1. Mg3TaO4 in Cmmm: SevenNet-0 (machine-learned potential) highest Γ-point phonon frequency of the simulation cell 554.7 cm^-1
2. LaCu2BiO2Te2 in Cmm2, Cmm2 order: SevenNet-0 (machine-learned potential) highest Γ-point phonon frequency of the simulation cell 405.5 cm^-1, E − E(P4mm ordering) -2.810 meV per atom
3. CrV2WN4 in P3m1, P3m1 atomic arrangement with 14% mixed pairs: SevenNet-0 (machine-learned potential) highest Γ-point phonon frequency of the simulation cell 676.8 cm^-1, E − E(P-6m2 order, 18% unlike pairs) -31.58 meV per atom
4. Ag2InAsS4 in Aem2: PET-MAD-S 1.6 (machine-learned potential) highest Γ-point phonon frequency of the simulation cell 368.1 cm^-1
5. TiPtO4 in Immm: SevenNet-l3i5 (machine-learned potential) highest Γ-point phonon frequency of the simulation cell 742.7 cm^-1, E − E(P2/m ordering) 22.89 meV per atom
6. Cs2CdSnTeSe3 in P21: SevenNet-l3i5 (machine-learned potential) highest Γ-point phonon frequency of the simulation cell 207.1 cm^-1, E − E(Cm ordering) -3.178 meV per atom
7. L12 YTl3, with the lattice vectors of UTl3: MACE-MPA-0 (machine-learned potential) highest Γ-point phonon frequency of the simulation cell 112.8 cm^-1
8. LiNbCoAl in P-43m: PET-OMat-S (machine-learned potential) highest Γ-point phonon frequency of the simulation cell 496.8 cm^-1, E − E(F-43m ordering) 167.0 meV per atom
9. VNi2Si3 in Ibam: SevenNet-l3i5 (machine-learned potential) highest Γ-point phonon frequency of the simulation cell 451.6 cm^-1, E − E(P-4m2 ordering) 53.05 meV per atom
10. Hg4SSe2Te in C2: PET-OMAD-S (machine-learned potential) highest Γ-point phonon frequency of the simulation cell 247.6 cm^-1, E − E(P-4m2 ordering) -0.848 meV per atom
11. CrAg2 in I4/mmm: PET-OMat-S (machine-learned potential) highest Γ-point phonon frequency of the simulation cell 185.0 cm^-1
12. Zr3ScS4 in Pm-3m: SevenNet-l3i5 (machine-learned potential) highest Γ-point phonon frequency of the simulation cell 316.5 cm^-1
13. LiMnBiO in Pmma: MACE-MPA-0 (machine-learned potential) highest Γ-point phonon frequency of the simulation cell 586.0 cm^-1
14. SrCoPdO6 in P-31m: CHGNet 0.3.0 (machine-learned potential) highest Γ-point phonon frequency of the simulation cell 597.5 cm^-1, E − E(P312 ordering) 13.60 meV per atom
15. PdPt3Si4 in Cm: PET-OMat-S (machine-learned potential) highest Γ-point phonon frequency of the simulation cell 400.4 cm^-1, E − E(Pm ordering) 1.266 meV per atom
16. BiSbTe2O7 in C2/c: MACE-MPA-0 (machine-learned potential) highest Γ-point phonon frequency of the simulation cell 693.2 cm^-1, E − E(C2 ordering) 4.863 meV per atom
17. HfZrTaO6 in Cmmm: SevenNet-0 (machine-learned potential) highest Γ-point phonon frequency of the simulation cell 584.2 cm^-1, E − E(I4mm ordering) 1.821 meV per atom
18. MgPd2Si2 in Cmcm: MACE-MPA-0 (machine-learned potential) highest Γ-point phonon frequency of the simulation cell 346.0 cm^-1
19. Ca4As2ClI in R3m, R3m atomic arrangement with 10% mixed pairs: MACE-MPA-0 (machine-learned potential) highest Γ-point phonon frequency of the simulation cell 204.9 cm^-1, E − E(R-3m order, 40% unlike pairs) 250.3 meV per atom
20. RbLiPtF6 in P-31m: PET-MAD-S 1.6 (machine-learned potential) highest Γ-point phonon frequency of the simulation cell 474.5 cm^-1, E − E(P312 ordering) 621.1 meV per atom
21. K3TaSeTe3 in Cmc21, Cm atomic arrangement with 39% mixed pairs: SevenNet-0 (machine-learned potential) highest Γ-point phonon frequency of the simulation cell 248.1 cm^-1, E − E(R3m ordering) 0.478 meV per atom
22. NaLi2MoO4 in P-42c: CHGNet 0.3.0 (machine-learned potential) (remark: doubtful: it relaxed to a cell whose proportions differ from the given one's by over 8%) highest Γ-point phonon frequency of the simulation cell 1237 cm^-1
23. SrPbSn2O6 in P4/nbm: MACE-MPA-0 (machine-learned potential) highest Γ-point phonon frequency of the simulation cell 697.3 cm^-1, E − E(I-42m ordering) 0.583 meV per atom
24. Y2ScGaN4 in C2: MACE-MPA-0 (machine-learned potential) highest Γ-point phonon frequency of the simulation cell 582.4 cm^-1, E − E(Pmm2 ordering) 8.084 meV per atom